Simulation summary

SnO2 in P6322, hexagonal / r2SCAN / formation energy -1.4 eV per atom [lab value: SnO2 (tetragonal, P42/mnm): formation enthalpy -580.7 kJ/mol (298 K)]
BaCaSnAs2 in Cmc21 / PBEsol / volume 29 Å³ per atom
ordered CdS0.5Se0.5 in Cm, monoclinic / PBEsol / theoretical widest gap near the Fermi level 0.747 eV / theoretical gap between filled and empty levels 0.747 eV
Zr3GeO8 in I-42m, Ru substituting for Ge, 1 in 4 / r2SCAN / lattice constant a 5.026 Å / lattice constant c 10.47 Å / mean distance from the doped site to its 4 nearest neighbours 1.903 Å / change in volume per atom 0.257 %
Al3Zn4AuSr2 in P-4m2, tetragonal, neutral strontium monovacancy, 40-atom cell / r2SCAN / mean outward shift of the defect site's first shell of neighbours -0.030 Å / largest shift of a host atom 0.427 Å
AlNiSc in P31m, trigonal, neutral scandium monovacancy, 27-atom cell / r2SCAN / density of states within about 0.4 eV of the Fermi level 0.651 states/eV per atom
Al4Ni2Ru3Nb in Amm2, orthorhombic, (010) surface plane, 8.4 Å film / HISS / density of states within about 0.2 eV of the Fermi level 0.352 states/eV per atom
ordered AlAs0.4Sb0.6 in R3m, rhombohedral, (11-20) surface plane, 6.3 Å film / SOGGA (remark: doubtful: it includes the strain energy of another functional's geometry) / surface energy 0.7 J/m²
Ni4Pt4CoFe in P4mm, tetragonal, (110) surface plane, 3.8 Å film / HSE06 (remark: doubtful) / spin polarisation near the Fermi level -12.57 %
In4GaAl2As7 in P1, neutral Al-on-As antisite (site 7 of 7), 28-atom cell, from the pure elements / SevenNet-l3i5 (machine-learned potential) / formation energy 2.2 eV
ordered LaRh2Ga1.5Al0.5 in P-4m2, tetragonal / r2SCAN / lattice constant a 4.312 Å / lattice constant c 10.12 Å
IrNaK2H6 in Fm-3m, cubic, (110) surface plane, 8.5 Å film / HSE06 / ionization potential 5.1 eV
Mo4W2TaTi2 in C2/m, monoclinic / PBEsol (remark: without LO-TO splitting) / highest zone-center phonon frequency 288 cm⁻¹
In2Sc2K4PO7 in P1, triclinic, middle pair / r2SCAN / theoretical widest gap near the Fermi level 1.862 eV / theoretical gap between filled and empty levels 1.862 eV
TlO4Br in Pnma, orthorhombic, (001) surface plane, 11.4 Å film / MS0 / electron affinity 3.9 eV
PtWNb14 in Cmmm, orthorhombic, molybdenum-for-niobium substitution (site 3 of 6), 1 in 28 / r²SCAN+SOC / density of states within about 0.4 eV of the Fermi level 0.957 states/eV per atom